Calculated properties

formula	space group	case	theory	remark	enthalpy of formation [eV per atom]	observed
Zr2BiLiO6	R3	-	DFT (PBEsol)	-	-2.7	-
ZnSr2O3	C2/c	-	BEEF-vdW	doubtful: it includes the strain energy of another functional's geometry	-2.4	-
Ba3Pb5	Cmcm	-	SG4	doubtful: it includes the strain energy of another functional's geometry	-0.5	-
ilmenite-type magnesium metagermanate	-	-	SCAN	doubtful: it includes the strain energy of another functional's geometry	-2.4	MgGeO3 (phase not stated): formation enthalpy -1208.3 kJ/mol (298 K)
ZrP2O7 (zirconium(IV) pyrophosphate)	Pnnm	-	DFT (PBEsol)	-	-2.7	-
ZnCrZr2	P4/mmm	-	BEEF-vdW	doubtful: it includes the strain energy of another functional's geometry	-0.1	-
Zn2LaMg2	I4/mmm	-	hybrid DFT (HSE06)	doubtful: it includes the strain energy of another functional's geometry	-0.3	-
ordered Li3AcAs1.5P0.5	Cm	-	hybrid DFT (HSE06)	-	-1.1	-
BaCoGa6	P4/mmm	-	SOGGA	doubtful: it includes the strain energy of another functional's geometry	-0.4	-
LaCa	P4/nmm	-	WC	doubtful: it includes the strain energy of another functional's geometry	0.0	-
PdCoZr4	P4/mcc	-	PET-OMat-S (machine-learned potential)	-	-0.4	-
In2Mg6Sr	P4/mmm	-	WC	-	-0.2	-
Ni2PtFe3	Cmmm	-	DFT (PBEsol)	-	-0.1	-
In4AsP3S8Se8	C2	-	DFT (r2SCAN)	-	-0.4	-
TaPt4Zn3	P4/mmm	-	DFT (r2SCAN)	-	-0.7	-
SnGeS2Se2	P21/m	sheet, 1 layer	DFT (r2SCAN)	doubtful: it includes the strain energy of another functional's geometry	-0.3	-
GeSi2	P21/m	-	rev-vdW-DF2	doubtful: it includes the strain energy of another functional's geometry	0.0	-
Mg2CdY3Cu3	Amm2	-	DFT (PBEsol)	-	-0.2	-
Hf2RuAl3	P63/mmc	-	hybrid DFT (HSE06)	doubtful: it includes the strain energy of another functional's geometry	-0.7	-
In2Lu4C3At6	C2/m	-	r²SCAN+D3(BJ)	-	-0.7	-
TiSe3 (titanium triselenide)	P21/m	-	SevenNet-l3i5 (machine-learned potential)	doubtful: it includes the strain energy of another functional's geometry	-0.8	-
Bi3Sb5O14	P1	-	DFT (r2SCAN)	-	-1.4	-
MgTa2Se3S	Pmn21	-	PET-MAD-S 1.6+D3(BJ) (machine-learned potential)	-	-1.2	-
NbMgCa4O6	C2/m	-	WC	doubtful: it includes the strain energy of another functional's geometry	-2.7	-
ReMo3WS10	Cm	free-standing 2D crystal, number of layers: 1	HSE06+D3(BJ)	doubtful: it includes the strain energy of another functional's geometry	-0.8	-
RhTiGe	P63/mmc	-	PET-OMAD-S (machine-learned potential)	-	-0.8	-
Pd4La2As3Te	P-4m2	-	DFT (PBEsol)	-	-0.9	-
NiFe8	I4/mmm	-	DFT (r2SCAN)	-	0.0	-
Ga2Pt2ScCa	P-3m1	-	DFT (r2SCAN)	-	-1.1	-
ZnRu2Ba3O9	P-3m1	-	DFT (r2SCAN)	-	-2.1	-
CsKNa2Se2	P21/m	-	MACE-MPA-0 (machine-learned potential)	-	-1.1	-
YLu3As2SbBi	Pm	-	PET-OMat-S (machine-learned potential)	-	-1.2	-